When O-deficient site (V_O) with 2 Cl added, close to the a-SiO2/a-InGaZnO4 interface (1.3 Å from interface 1 on the amorphous InGaZnO4 side) is calculated with TASK (remark: one site in one model; a metastable level in HSE06; includes a wider rearrangement of the stack; its depth differs with its charge; the same calculation in HSE06 missed its lab check), the (+2/+1) charge transition level above the VBM of amorphous InGaZnO4 is 1.20 eV.